Formula	Space group	System	Method	Result
tetragonal CuHg2GaS4	I-4	silver substituting for mercury (Ag_Hg) (site 2 of 2), 10% Ag substitution	r²SCAN	lattice constant a 5.665 Å; lattice constant c 10.90 Å; mean distance from the doped site to its 4 nearest neighbours 2.544 Å; change in volume per atom -0.551 %
Fe3Co5	P3m1	Au substituting for Co (site 1 of 5), 5% Au	r²SCAN	lattice constant a 2.506 Å; lattice constant c 16.84 Å; mean distance from the doped site to its 12 nearest neighbours 2.558 Å; change in volume per atom 2.055 %
monoclinic Na2MgIrO4	P2/m	-	r²SCAN	lattice constant a 5.239 Å; lattice constant b 3.132 Å; lattice constant c 5.541 Å
tetragonal WMo4Si3	I4/mcm	-	r²SCAN	lattice constant a 9.624 Å; lattice constant c 4.930 Å; density 9.484 g/cm³; mean distance to the nearest neighbour 2.508 Å; shortest distance between two atoms 2.465 Å
tetragonal LaRu2Zn2C	P4/mmm	nitrogen substituting for carbon (N_C), 1 out of 4	r²SCAN	lattice constant a 4.116 Å; lattice constant c 5.595 Å; mean distance from the doped site to its 4 nearest neighbours 2.104 Å; change in volume per atom -0.284 %
tetragonal Mg3Y4Ir	P4/mmm	scandium substituting for yttrium (Sc_Y) (14-fold site), 1 out of 16	r²SCAN	lattice constant a 3.593 Å; lattice constant c 15.64 Å; mean distance from the doped site to its 14 nearest neighbours 3.433 Å; change in volume per atom -0.900 %
Fe2Ni5	R-3m	-	GGA-PBEsol	lattice constant a 2.459 Å; lattice constant c 42.42 Å; density 9.084 g/cm³; mean distance to the nearest neighbour 2.456 Å; shortest distance between two atoms 2.448 Å
cubic Ni2SiO4 (nickel(II) orthosilicate)	Fd-3m	titanium substituting for silicon (Ti_Si), 1 out of 4	HSE	lattice constant a 8.121 Å; mean distance from the doped site to its 4 nearest neighbours 1.819 Å; change in volume per atom 2.791 %
orthorhombic V5Mo	Cmmm	-	r²SCAN	lattice constant a 4.240 Å; lattice constant b 12.80 Å; lattice constant c 3.013 Å; density 7.123 g/cm³; mean distance to the nearest neighbour 2.565 Å; mean distance from V to its 8 nearest neighbours 2.606 Å
infinite-layer CaCuO2	-	tin substituting for copper (Sn_Cu), 1 out of 8	r²SCAN	lattice constant a 3.902 Å; lattice constant c 3.147 Å; mean distance from the doped site to its 4 nearest neighbours 2.006 Å; change in volume per atom 3.073 %
orthorhombic Ti3Nb3Al10	Cmmm	-	r²SCAN	lattice constant a 7.832 Å; lattice constant b 16.64 Å; lattice constant c 3.912 Å
tetragonal WMoGe2Si2	P4/mmm	-	r²SCAN	lattice constant a 3.263 Å; lattice constant c 8.004 Å; density 9.378 g/cm³; mean distance to the nearest neighbour 2.623 Å; shortest distance between two atoms 2.557 Å
K8Y4Sb4Se15I	Cm	-	r²SCAN	lattice constant a 14.73 Å; lattice constant b 17.30 Å; lattice constant c 9.019 Å
pyrite-type palladium dinitride	-	-	r²SCAN	lattice constant a 5.054 Å
Co7Ga	Fm-3m	Zn substituting for Ga, 1 in 4	r²SCAN	lattice constant a 7.098 Å; mean distance from the doped site to its 12 nearest neighbours 2.503 Å; change in volume per atom -0.064 %
AgCu2TiS4	I-42m	Cl substituting for S, 1 in 16	r²SCAN	lattice constant a 5.464 Å; lattice constant c 10.70 Å; mean distance from the doped site to its 4 nearest neighbours 2.805 Å; change in volume per atom 1.290 %